Calculated properties

r2SCAN+rVV10 predicts that the etch step (*O)3Si(CF3) + HF(g) + H2O(g) → (*O)3SiF + CHF3(g) + H2O(g) (HF replacing CF3, with H2O as the proton's relay) on α-cristobalite SiO2(101) at a single-silanol coverage of 4.9 groups/nm² (1.63 nm² supercell) (remark: not checked against measurements) has an E_rxn (non-interacting products minus non-interacting reactants) of -1.81 eV. DD-PBE0 on HSE06 geometries predicts that a missing O atom complexed with a Ta atom occupying a Zr lattice site in monoclinic ZrO2 (charge 0, spin 1/2, on the O site with 4 Zr at a mean 2.21 Å, about C1 symmetry, nucleus: Zr with 6 O at 2.08 to 2.22 Å, 3.34 Å from the atom with the most spin) (remark: hardly checked against measurements for such a metal; the isotropic part is numerically unsure by about 3 MHz; the isotropic part lacks core polarization) has an isotropic component of the ⁹¹Zr hyperfine tensor of 14.6 MHz. DFT-PBEsol gives a 2-atom Zn cluster on monolayer 1T-HfS2 (unreacted with the surface) (remark: the same calculation in r2SCAN+rVV10 missed its lab check) a heaped or upright minus flat-lying energy difference of 0.01 eV. r2SCAN molecular dynamics gives one impact of a neutral 25 eV Ar atom on Si(100)-(2×1) bearing one H on each dimer atom, 6.8 per nm² of these then exchanged for F (perpendicular incidence, target point 0.1 Å from the highest Si, line 0.59 Å from F lying 1.5 Å above the top and 0.10 Å from Si lying at the top, substrate at 0 K, depth zero at the host's highest atom and negative above it) (remark: one trajectory, not a mean) a projectile KE after 1.2 fs of 25.01 eV, a projectile KE after 7.1 fs of 24.87 eV, a projectile KE after 13.1 fs of 23.13 eV, a projectile KE after 19.7 fs of 13.82 eV, a projectile KE after 21.3 fs of 11.22 eV and a projectile KE after 30.3 fs of 6.33 eV. DLPNO-CCSD(T)/CBS//B3LYP-D4 plus ωB97M-V/SMD solvation gives the aqueous cleavage of the Si-C bond of Si(OH)F2-CH2SiH3 (a cluster model of SiC or SiCO) by two HF (3 further explicit waters, etchant at 1 mol/L, its parts already together, associative path) (remark: this method missed its lab check) a G(reactant complex) − G(separated reactants) at 25 °C of 36.5 kJ mol⁻¹, a Gibbs free energy of the first transition state (Si-F bond formation and 4 H transfers) relative to the separated reactants at 25 °C of 54.4 kJ mol⁻¹, a ΔG of the first intermediate (adduct) vs. separated reactants at 25 °C of 23.7 kJ mol⁻¹, a ΔG_TS2 (Si-F bond forming + H transfer, T = 25 °C, relative to the free reactants) of 58.3 kJ mol⁻¹, a relative free energy at 25 °C of the adduct formed as the second intermediate, with the sum of the isolated reactants set to zero of 41.5 kJ mol⁻¹ and a Gibbs energy of the third transition state relative to the separated reactants (Si-C breaks and 3 H transfers, 25 °C) of 143.4 kJ/mol. rev-vdW-DF2 predicts that the reaction cyclo[C(CH2)CCCHCH(O)]* → cyclo[C(CH)CCCHCH(O)]* + H* on Ir(100) has a C-H bond length in the transition state (breaking bond) of 1.59 angstrom, an absolute value of the transition-state imaginary frequency, frozen slab of 905 cm^-1, a net atomic Bader charges summed over the adsorbate in the transition state of -1.04 e and an E_ZPE(TS) − E_ZPE(IS) of -0.16 eV. DD-PBE0 on r2SCAN geometries gives Rh interstitial in a-Ge2As3Se5 (charge state +1, EF at midgap, averaged over the lowest-energy site of each cell) (remark: not checked against measurements; a learned potential made the glass; the guest binds to a flaw of the glass in some cells) a solution energy relative to a free rhodium atom of -5.25 eV. ωB97M-V on a saddle from the learned potential OrbMol-v2 predicts that the gas-phase ligand exchange Ru(acac)2(CO)2 + AlH3 → RuH(acac)(CO)2 + AlH2(acac) (acac: acetylacetonate) (remark: not checked against measurements; DFT didn't confirm this saddle) has a zero-point-exclusive TS energy relative to the reactants at infinite separation (S = 0 path, elementary step 2 of 2) of -177.2 kJ mol⁻¹. DFT-PBEsol gives the band of the rock of CH3 bonded to Si (mixed with the antisymmetric Si-C stretch of CH3 bonded to Si; bend of OH bonded to two Hf; the 2nd highest in wavenumber of 3 such; 2 modes per cell) at the reacting site after the step O-H* + SiMe3(NMe2) → O-SiMe3* + HNMe2 on a-HfO2 surface at a coverage of 6.7 OH/nm² (1.2 nm² supercell) (remark: not checked against measurements; one small patch, and a learned potential made the glass; the product may have lower forms) an infrared band strength per cell for out-of-plane polarisation of 6.9 km/mol. DFT-r2SCAN gives a Si vacancy with added 4 H near the interface of HfO2/SiO2 on Si0.75Ge0.25(001) strained to Si (interface 1 (upper (001) face of Si0.75Ge0.25 under SiO2), 3.1 Å into Si0.75Ge0.25) (remark: one site in one model; this method missed its lab check) a Si-H bond distance, charge state 0 of 1.475 angstrom, a ν̃_harm(Si-H), charge state 0 of 2267 cm^-1, an anharmonic Si–H stretching frequency, charge state 0 of 2199 cm^-1, a harmonic ν̃(Si–D) for defect charge 0 of 1631 cm^-1 and an anharmonic ν(Si-D), q = 0 of 1596 cm^-1. PBEsol ΔSCF on r2SCAN+rVV10 geometries gives an O atom (in C5H7O2; bonded to C, and to Al of the surface; accepting an H bond from O; O-C 1.28 Å, O-surface Al 1.99 Å) of reacted acetylacetone (enol) (split into C5H7O2 (on Al) and H (on O)) on hydroxylated α-Al2O3(1-102), with 4.1 terminal OH and 4.1 bridging OH per nm² (coverage 0.82 per nm²) (remark: not checked against measurements; other products may be lower) an O 1s XPS chemical shift from O bound to C in gas-phase acetylacetone (Hacac) of -0.02 eV. RPBE on r2SCAN geometries gives Bi diffusing by the vacancy mechanism in WC (P-6m2) (W-site substitutional–vacancy pair, vacancy also on the W site) (remark: the same calculation in r2SCAN missed its lab check) an Ea for diffusion at constant cv of 3.12 eV. r2SCAN on r2SCAN+rVV10 geometries gives a surface Ta atom (bonded to 4 N, and to C of the adsorbate; 0.7 Å below the adsorbate-free surface's top heavy atom; one of 2 alike) beside reacted CF (split into C (on N and Ta) and F (on Ta)) on uncovered, distorted (100) face of TaN in its cubic phase (surface concentration Γ = 0.65 nm⁻²) (remark: the thin slab distorts; the surface is metastable, as it has a lower form; other products may be lower) an initial-state Bader charge of Ta (no core hole) of 1.75 e and a final-state partial charge on Ta from Bader analysis, including the charge of the core hole of 1.21 e. rev-vdW-DF2 gives the band of the Si-N stretch of NH2 bonded to Si (2 modes per cell) at the reacting site after the step N-H* + HfCl4 → N-HfCl3* + HCl on β-Si3N4(10-10) with 4.5 NH2/nm² and 4.5 NH/nm² (1.3 nm² supercell) (remark: such values missed their lab check in r2SCAN+rVV10; the product may have lower forms) a mean harmonic wavenumber weighted by IR intensity of 779 cm^-1. DFT-r2SCAN gives a H interstitial complexed with a C atom occupying an As lattice site in zinc blende AlAs (charge 0, atom: Al with 1 C at 2.02 Å and 3 As at 2.48 to 2.53 Å, 2.0 Å from the defect) a ground-state partial charge on aluminum from Bader analysis of 2.07 e and a Δq_Bader(Al) relative to the pristine bulk of 0.08 e. DFT-r2SCAN predicts that an O atom (bonded to 2 Ga and 1 Zn; 2.85 Å from the defect) at interstitial H (charge -1; as a hydroxyl; nearest metals Ga at 2.3 Å, Ga at 2.4 Å, Ga at 2.6 Å, Ga at 2.7 Å and Zn at 3.1 Å) in amorphous Ga-Zn-O with Ga:Zn = 5:1 (remark: not checked against measurements; a learned potential made the glass; metals trap two of the electrons; without the cell's charged background, about 0.2 eV higher per unit of positive charge; with the core hole its sign may differ) has an initial-state O 1s core-level shift (CLS) from the mean O binding energy in the defect-free film of -0.79 eV and an initial-state contribution to the O 1s binding energy shift, referenced to the same atom with no defect present of -0.25 eV.